DFT (PBEsol) run on ZrCo₂Al (space group No. 221) finished: bulk modulus = 157 GPa
r2SCAN meta-GGA run on Au (space group I4/mmm), Cd substituting for Au, 1 in 36 finished: lattice constant a = 2.912 Å, lattice constant c = 4.148 Å, mean distance from the doped site to its 12 nearest neighbours = 2.923 Å, change in volume per atom = 0.292 %
DFT (PBEsol) run on MnFe₂Pt₂Ni (space group No. 123) (remark: not the ground state) finished: lattice constant a = 2.685 Å, lattice constant c = 10.71 Å, density = 13.23 g/cm³, mean distance to the nearest neighbour = 2.573 Å, shortest distance between two atoms = 2.488 Å
r2SCAN meta-GGA run on Sr₃Ga₃Ge₂TaO₁₄ (space group No. 150) finished: lattice constant a = 8.396 Å, lattice constant c = 5.117 Å
PET-OMat-S (machine-learned potential) run on MnHgSe₂ (112̄0) (space group No. 166), 5.0-Å-thick slab finished: surface energy = 0.41 J/m²
r2SCAN meta-GGA run on RaO (space group Fm-3m), Cs substituting for Ra, 1 in 16 finished: lattice constant a = 5.736 Å, mean distance from the doped site to its 6 nearest neighbours = 3.036 Å, change in volume per atom = 0.249 %
DFT (PBEsol) run on Zr2Zn2GaAl, (11-20) film, about 8 Å thick, with Mg for the outermost Al finished: work function = 4.30 eV
vdW-DF run on Ru₅Pt₂ (010) (space group No. 71), 3.8-Å-thick slab finished: work function = 4.79 eV
DFT (PBEsol) run on La₂Sc₂Ge₂N (space group No. 139), neutral antisite Ge on the Sc sublattice (Ge_Sc), 35-atom simulation cell finished: density of states within about 0.4 eV of the Fermi level = 0.602 states/eV per atom
HSE06 hybrid DFT run on Sc4SiAsS2 (space group P2/m), Al substituting for Si, 1 in 4 finished: density of states within about 0.4 eV of the Fermi level = 0.239 states/eV per atom
HISS+SOC run on CuInTe2 (space group Pmn21), (100) surface, 11.0 Å film finished: ionization potential = 5.25 eV
r2SCAN meta-GGA run on C16 Al₂Cu, Ir incorporated on the Cu sublattice (Ir_Cu), doped with 12.5% iridium finished: lattice constant a = 6.028 Å, lattice constant c = 4.811 Å, mean distance from the doped site to its 10 nearest neighbours = 2.549 Å, change in volume per atom = 1.169 %
r2SCAN meta-GGA run on Hf₆O (space group No. 12), S incorporated on the O sublattice (S_O), sublattice concentration 1/4 finished: lattice constant a = 5.584 Å, lattice constant b = 9.683 Å, lattice constant c = 5.180 Å, mean distance from the doped site to its 6 nearest neighbours = 2.418 Å, change in volume per atom = 2.815 %
HSE06 hybrid DFT run on MgPtPd₄ (100) (space group No. 65), 5.9-Å-thick slab finished: computed band gap = 0.00 eV
HSE06 hybrid DFT run on Cd₂HgS₂Te (space group No. 44), neutral Cd vacancy (V_Cd), 30-atom simulation cell finished: computed widest gap near the Fermi level = 1.088 eV, computed gap between filled and empty levels = 0.000 eV
HSE06 hybrid DFT run on Pd2NiSe4 (space group Imma), neutral Ni vacancy, 28-atom cell finished: density of states within about 0.4 eV of the Fermi level = 0.399 states/eV per atom
DFT-LDA run on Al₂SSe₂ (110) (space group No. 44), 10.8-Å-thick slab (remark: doubtful: it includes the strain energy of another functional's geometry) finished: surface energy = 0.56 J/m²
MS-PBEl run on MgLaYAg (space group P4mm), (110) surface, 10.6 Å film finished: work function = 3.25 eV
DFT-LDA run on NaAgIn₂Te₄ (space group No. 121) finished: formation energy = -0.32 eV per atom
DFT (PBEsol) run on MgCdZnO₃ (space group No. 186), neutral Cd vacancy (V_Cd), 48-atom supercell, referenced to the pure elements finished: formation energy = 4.66 eV
r2SCAN+SOC run on Hf₄C₂SbTe (space group No. 187), N incorporated on the C sublattice (N_C), sublattice concentration 1/8 finished: density of states within about 0.4 eV of the Fermi level = 0.300 states/eV per atom
HSE06 hybrid DFT run on Nb₂NiSi₂ (space group No. 12) finished: volume = 14.0 Å³ per atom
r2SCAN+rVV10 run on FeCoTe4 (space group P2/m), sheet, 1 layer finished: density of states within about 0.2 eV of the Fermi level = 0.443 states/eV per atom, largest spin moment on one atom = 2.366 μB
DFT-LDA run on Na2Li2IrO4 (space group C2/m), (001) surface, 6.0 Å film finished: work function = 3.00 eV
DFT (PBEsol) run on VRh (space group P2/m), (001) surface, 6.5 Å film finished: density of states within about 0.2 eV of the Fermi level = 1.264 states/eV per atom
r2SCAN+D3(BJ) run on RbBS3 (space group P21/c) finished: formation energy = -0.93 eV per atom
DFT (PBEsol) run on SrPdIn₃Ga (space group No. 8) finished: longitudinal speed of sound in a polycrystal = 3.610 km/s, transverse speed of sound in a polycrystal = 1.926 km/s, elastic Debye temperature = 226.0 K
vdW-DF3-opt2 run on CdHg₂Zn₂Te₅ (100) (space group No. 119), 6.7-Å-thick slab finished: electron affinity = 4.26 eV
optB88-vdW run on La₃NTeSe (010) (space group No. 11), 6.3-Å-thick slab finished: work function = 3.00 eV
HSEsol run on Sc₆Ag₅Sn, film with its surfaces parallel to the (001) planes, ~7 Å slab cut parallel to the {110} planes of the cubic parent structure finished: computed band gap = 0.00 eV
HSE06+D3(BJ) run on β-V₂O₅, K incorporated on the vanadium sublattice (K_V) (9-fold site), sublattice concentration 1/8 finished: computed gap between filled and empty levels = 0.345 eV, net spin moment of the cell = 2 μB, largest spin moment on one atom = 1.007 μB
r2SCAN meta-GGA run on NbB₂ (space group No. 164), Si incorporated on the Nb sublattice (Si_Nb), sublattice concentration 1/18 finished: lattice constant a = 3.096 Å, lattice constant c = 3.338 Å, mean distance from the doped site to its 12 nearest neighbours = 2.409 Å, change in volume per atom = 0.011 %